Q: What does r2SCAN with spin–orbit coupling give for electron transport in ScBiO₄ in P2/c?
A: The Seebeck coefficient at 300 K (doping 1e+18 per cm³) is -390 μV/K, the Seebeck coefficient at 300 K (doping 1e+19 per cm³) is -202 μV/K, the Seebeck coefficient at 300 K (doping 1e+20 per cm³) is -76 μV/K and the Seebeck coefficient at 300 K (doping 1e+21 per cm³) is -36 μV/K.

Task: estimate the r2SCAN with spin–orbit coupling result for electron transport in huntite-type HoAl₃B₄O₁₂.
Answer: highest power factor over relaxation time (300 K) 13 ×10¹⁰ W/(m K² s), highest power factor over relaxation time (600 K) 17 ×10¹⁰ W/(m K² s) and highest power factor over relaxation time (900 K) 16 ×10¹⁰ W/(m K² s)

Q: What does r²SCAN give for MgGaAlO4 in P4122?
A: The elastic constant (C11) is 375 GPa, the elastic constant (C12) is 91.3 GPa, the elastic constant (C13) is 149 GPa, the elastic constant (C33) is 316 GPa, the elastic constant (C44) is 143 GPa and the elastic constant (C66) is 84.0 GPa.

Task: estimate the r2SCAN+U result for MnC₂O₆ in P2₁/c (at 300 K).
Answer: cubic forces at classical thermal displacements percent of harmonic 13, four phonon percent of heat carrying phonons scattering 21 and tunnelling percent of conductivity 3

Q: What does HSE06 with spin–orbit coupling give for electron transport in ScY₅N₆ in C2/m?
A: The Seebeck coefficient at 300 K (doping 1e+18 per cm³) is -444 μV/K, the Seebeck coefficient at 300 K (doping 1e+19 per cm³) is -251 μV/K, the Seebeck coefficient at 300 K (doping 1e+20 per cm³) is -90 μV/K and the Seebeck coefficient at 300 K (doping 1e+21 per cm³) is -21 μV/K.

Q: What does r2SCAN+U give for AgZnNi2F8 in C2/m?
A: The rms displacement along one axis at 0 K (Ag) is 0.037 Å, the rms displacement along one axis at 0 K (Zn) is 0.042 Å, the rms displacement along one axis at 0 K (Ni) is 0.041 Å and the rms displacement along one axis at 0 K (F) is 0.064 Å.

Task: estimate the HSE06 with spin–orbit coupling result for electrons in GeTa2O6 in Cc.
Answer: Seebeck coefficient at 600 K (doping 1e+18 per cm³) -758 μV/K, Seebeck coefficient at 600 K (doping 1e+19 per cm³) -559 μV/K, Seebeck coefficient at 600 K (doping 1e+20 per cm³) -361 μV/K and Seebeck coefficient at 600 K (doping 1e+21 per cm³) -163 μV/K

Q: What does r²SCAN give for AlScN₂ in Pmc2₁?
A: The rms displacement at 298 K (Sc, a) is 0.061 Å, the rms displacement at 298 K (Sc, b) is 0.062 Å, the rms displacement at 298 K (Sc, c) is 0.077 Å, the rms displacement at 298 K (Al, a) is 0.067 Å, the rms displacement at 298 K (Al, b) is 0.062 Å and the rms displacement at 298 K (Al, c) is 0.067 Å.